Simulation summary

Crystal & Space group & System & Functional & Remark & Electron band mass [m0] \\
\hline
trigonal In5GaP6 & P3m1 & - & r2SCAN & - & 0.11 \\
cubic AlN & F-43m & pressure: 3 GPa & r2SCAN & - & 0.37 \\
tetragonal InAl4NSb4 & I-4 & pressure: 1 GPa & TASK & - & 0.13 \\
trigonal InGa3Al4N8 & P3m1 & pressure: 3 GPa & GLLB-SC & - & 0.34 \\
triclinic C24H56BiI9N4 & P-1 & uniaxial ε_[010] = +3%, ε⊥ = 0 & HSE06 & - & 5.74 \\
In5Ga3Te8 & P3m1 & - & PBEsol & doubtful: the gap is so narrow that the bands may be inverted & 0.07 \\
orthorhombic Sc3Ga2Al3P8 & Cmm2 & +1.6% equibiaxial strain in (001), other strain components zero & TPSS & - & 0.35 \\
orthorhombic CsY2Br7 & Cmmm & - & PBEsol & - & 0.87 \\
monoclinic DyNbO4 & C2/c & - & HSE06 & - & 1.15 \\
chalcopyrite AgGaS2 & I-42d & biaxially strained by -0.8% in the (100) plane & PBEsol & - & 0.14 \\
trigonal Cd5ZnSTe5 & P3m1 & - & r2SCAN-L & - & 0.11 \\
triclinic Zn2As2O7 & P-1 & - & LDA & - & 0.30 \\
2H-WTe2 & - & pressure: 1 GPa & LAK & - & 0.42 \\
tetragonal SrCuOF & P4/nmm & - & HSE06 & - & 0.51 \\
monoclinic C2H8ClN & C2/m & - & rVV10 & doubtful & 1.06 \\
rhombohedral CsBrF6 & R-3m & uniaxial ε_[0001] = +3%, ε⊥ = 0 & HSE06 & doubtful & 2.51 \\
tetragonal RbCaCl3 & P4/mbm & same cell size and shape as RbSrCl3 & PBEsol & - & 0.42 \\
C6H4N2O4 & P21/c & at 4.5 GPa & HSE06+D3 & - & 1.96 \\
BiIn2ScTe6 & Cm & - & r2SCAN+D3(BJ) & - & 0.27 \\
C18H12N4 & P-1 & -1.5% biaxial strain in the (001) plane & r2SCAN+rVV10 & - & 1.60 \\
α-CF4 & - & - & HSE06+D3 & - & 0.67 \\
Ca2MnCl6 & R-3 & - & LDA & doubtful & 4.10 \\
α-KrF2 & - & pressure: 4 GPa & vdW-DF2 & - & 0.87 \\
monoclinic C4H9N7 & P21/m & - & mTASK & doubtful & 3.44 \\